## hydroxylated α-Al2O3(0001) slab carrying 15.3 bridging OH groups per square nanometer of surface, Cl atom (in Cl2Zr; bonded to Zr; accepting an H bond from O) of the adsorbed product of the step O-H* + O-ZrCl3* → (O)2ZrCl2* + HCl (earlier: ZrCl4 binds at O-H and loses Cl as HCl), 0.73 nm⁻² coverage
r2SCAN ΔSCF on r2SCAN+rVV10 geometries results
remark: its lab check passed, but had no case like this; the product may have lower forms
core-level Cl 2p3/2 binding energy (from the vacuum level of the adsorbate-free surface, calibrated to one measured line): 202.67 eV

## amorphous InGaZnO4 with a surface OH density of 6.9 nm⁻², Cl atom (bonded to Si; accepting 2 H bonds from O) of intact adsorbed SiH2Cl2, 0.86 nm⁻² coverage
HSE06 ΔSCF on r2SCAN+rVV10 geometries results
remark: its lab check passed, but had no case like this; one small patch, and a learned potential made the glass; the surface is metastable, as it has a lower form; at best metastable, as a reacted form is lower
core-level Cl 2p3/2 binding energy (from the vacuum level of the adsorbate-free surface, calibrated to one measured line): 203.48 eV

## Ru(0001), with a quarter layer of O in hcp hollows (2×2), Cl atom (bonded to Si, and to Ru of the surface) of intact adsorbed SiMe3Cl, coverage 0.99 per nm²
r2SCAN ΔSCF on r2SCAN+rVV10 geometries results
remark: its lab check passed, but had no case like this; at best metastable, as a reacted form is lower
core-level Cl 2p3/2 binding energy (from the Fermi level, calibrated to one measured line): 199.59 eV

## TiSi2(001) (Strukturbericht C54, clean surface), Cl atom (bonded to Ti of the surface) of reacted SiMe3Cl (split into C3H9Si (on Si and Ti) and Cl (on Ti)), 0.64 nm⁻² coverage
RPBE ΔSCF on r2SCAN+rVV10 geometries results
remark: its lab check passed, but had no case like this; the thin slab distorts; the surface is metastable, as it has a lower form; other products may be lower
core-level Cl 2p3/2 binding energy (from the Fermi level, calibrated to one measured line): 198.17 eV

## clean Si(100)-p(2×2) with buckled dimers, Cl atom (bonded to Si of the surface) of reacted TaCl5 (split into Cl4Ta (on Si) and Cl (on Si)), 0.85 nm⁻² coverage
HSE06 ΔSCF on r2SCAN+rVV10 geometries results
remark: its lab check passed, but had no case like this; other products may be lower
core-level Cl 2p3/2 binding energy (from the vacuum level of the adsorbate-free surface, calibrated to one measured line): 203.94 eV

## bare Ir(111) surface, Cl atom (in Cl5W; bonded to W) of reacted WCl6 (split into Cl5W (on Ir) and Cl (on Ir)), 0.98 nm⁻² coverage
RPBE ΔSCF on r2SCAN+rVV10 geometries results
remark: its lab check passed, but had no case like this; other products may be lower; a charge-transfer final state, so the main line may lie higher
core-level Cl 2p3/2 binding energy (from the Fermi level, calibrated to one measured line): 197.78 eV

## amorphous SiO2 with a surface OH density of 4.1 nm⁻², Cl atom (in a molecule with no bond to the surface; bonded to 3 F) of intact adsorbed ClF3, 0.69 nm⁻² coverage
r2SCAN ΔSCF on r2SCAN+rVV10 geometries results
remark: its lab check passed, but had no case like this; one small patch, and a learned potential made the glass; the surface is metastable, as it has a lower form; less sure, as electrons probably drifted into a level that the hole pulls down; a charge-transfer final state, so the main line may lie higher
core-level Cl 2p3/2 binding energy (from the vacuum level of the adsorbate-free surface, calibrated to one measured line): 211.23 eV

## bare Pnma-NiSi(010) (shortest cell edge along b), Cl atom (in Cl3Si; bonded to Si, and to Ni of the surface) of reacted SiCl4 (split into Cl3Si (on Ni and Si) and Cl (on Si)), 0.89 nm⁻² coverage
RPBE ΔSCF on r2SCAN+rVV10 geometries results
remark: its lab check passed, but had no case like this; the thin slab distorts; the surface is metastable, as it has a lower form; other products may be lower
core-level Cl 2p3/2 binding energy (from the Fermi level, calibrated to one measured line): 199.51 eV

## gaseous tetrachlorooxotungsten (WOCl4), Cl atom (bonded to W; one of 4 alike), single molecule in vacuum
PBEsol ΔSCF on r2SCAN+rVV10 geometries results
remark: its lab check passed, but lacked some of these elements
core-level Cl 2p3/2 binding energy (from the vacuum level, calibrated to one measured line): 206.02 eV
core-level Cl 2p3/2 binding-energy shift (relative to Cl bonded to H in gaseous HCl): -1.37 eV

## bare Mo(110), Cl atom (in ClMoO2; bonded to Mo) of reacted MoO2Cl2 (split into ClMo (on Mo), 2 × O (on Mo) and Cl (on Mo)), coverage 0.89 per nm²
PBEsol ΔSCF on r2SCAN+rVV10 geometries results
remark: its lab check passed, but had no case like this; other products may be lower; a charge-transfer final state, so the main line may lie higher
core-level Cl 2p3/2 binding energy (from the Fermi level, calibrated to one measured line): 197.84 eV

## bare monoclinic HfO2(-111), Cl atom (bonded to Hf of the surface) of reacted Si2Cl6 (split into Cl4Si2 (on Hf and O) and 2 × Cl (on Hf)), coverage 0.76 per nm²
PBEsol ΔSCF on r2SCAN+rVV10 geometries results
remark: its lab check passed, but had no case like this; other products may be lower
core-level Cl 2p3/2 binding energy (from the vacuum level of the adsorbate-free surface, calibrated to one measured line): 203.14 eV

## bare W(110) surface, Cl atom (in Cl4Ta; bonded to Ta, and to W of the surface; one of 3 alike) of reacted TaCl5 (split into Cl4Ta (on W) and Cl (on W)), 0.88 nm⁻² coverage
r2SCAN ΔSCF on r2SCAN+rVV10 geometries results
remark: its lab check passed, but had no case like this; other products may be lower
core-level Cl 2p3/2 binding energy (from the Fermi level, calibrated to one measured line): 198.94 eV

## Si3N4(10-10) (β phase, NH2: 4.5 nm⁻², NH: 4.5 nm⁻²), Cl atom (in Cl3Hf; bonded to Hf) of the adsorbed product of the step N-H* + HfCl4 → N-HfCl3* + HCl, 0.76 nm⁻² coverage
r2SCAN ΔSCF on r2SCAN+rVV10 geometries results
remark: its lab check passed, but had no case like this; the product may have lower forms
core-level Cl 2p3/2 binding energy (from the vacuum level of the adsorbate-free surface, calibrated to one measured line): 203.79 eV

## gaseous germanium tetrachloride (GeCl4), Cl atom (bonded to Ge; one of 4 alike), single molecule in vacuum
PBEsol ΔSCF on r2SCAN+rVV10 geometries results
core-level Cl 2p3/2 binding energy (from the vacuum level, calibrated to one measured line): 206.50 eV
core-level Cl 2p3/2 binding-energy shift (relative to Cl bonded to H in gaseous HCl): -0.89 eV

## bare Al(111), Cl atom (bonded to B) of intact adsorbed BCl3, coverage 0.91 per nm²
PBEsol ΔSCF on r2SCAN+rVV10 geometries results
remark: its lab check passed, but had no case like this
core-level Cl 2p3/2 binding energy (from the Fermi level, calibrated to one measured line): 199.27 eV

## bare rutile TiO2(110), Cl atom (in Cl3Hf; bonded to Hf, and to Ti of the surface; one of 2 alike) of the adsorbed product of the step HfCl4 → HfCl3* + Cl*, coverage 0.87 per nm²
r2SCAN ΔSCF on r2SCAN+rVV10 geometries results
remark: its lab check passed, but had no case like this; the product may have lower forms
core-level Cl 2p3/2 binding energy (from the vacuum level of the adsorbate-free surface, calibrated to one measured line): 204.35 eV